one Zr atom on free-standing monolayer 1H-WS2 with O in place of one S of the upper face (where it lands from above, in a periodic sheet of 81 atoms) was studied in HSE06+rVV10 on r2SCAN+rVV10 geometries, where its E_HOMO − E_vac (atom side) equals -4.25 eV and its LUMO energy referenced to vacuum at the atom-bearing face equals -3.51 eV. Within HSE06+rVV10 on r2SCAN+rVV10 geometries, one Sc atom on a free-standing 1H-WS2 sheet with an O impurity on one S site of the upper surface (adsorbed from above, 81-atom sheet supercell) is found to have an E_HOMO − E_vac (atom side) of -4.08 eV and a LUMO energy referenced to vacuum at the atom-bearing face of -3.40 eV.